Computed values

crystal  space group  case  functional  conduction band minimum below the vacuum level [eV]  measured
LiCoPO₄ (lithium cobalt phosphate)  I-4  (100) slab, 11.9 Å thick layer  DFT-PBEsol  5.3  -
Hg₂GeO₄  Fddd  freestanding sheet, 2-layer slab  PBE+D3  4.5  -
chalcopyrite lithium indium telluride (110) surface  -  4.6 Å thick layer  hybrid DFT (HSE06)  3.6  -
ThCl4  I41/amd  (110) surface, 14.9 Å film  HSE03  3.9  -
CdHg₄ZnSe₆ (010) surface  Cm  12.8 Å thick layer  PBE+D3(BJ)  4.7  -
Ga₂Al₃Sb₅ (11-20) surface  Cm  8.7 Å thick layer  DFT-PBEsol  4.2  -
MgZn₂O₃ (100) surface  C2/m  13.4 Å thick layer  DFT (LDA)  4.4  -
CuInS₂ (copper indium sulfide)  P3m1  (11-20) slab, 7.9 Å thick layer  PBE+D3(BJ)  4.6  CuInS2 (chalcopyrite, I-42d): electron affinity 4.04 eV
LaY₃O₆ (010) surface  Cm  7.3 Å thick layer  DFT-PBE  1.3  -
GeSc2Te4  I-4m2  (100) surface, 8.7 Å film  hybrid DFT (HSE06)  3.8  -
monoclinic hafnium oxide (010) surface  -  10.4 Å thick layer  DFT-PBE  1.9  HfO2 (phase not stated): electron affinity 2.7 eV
GaBP₂ (11-20) surface  R3m  7.1 Å thick layer  LAK  4.5  -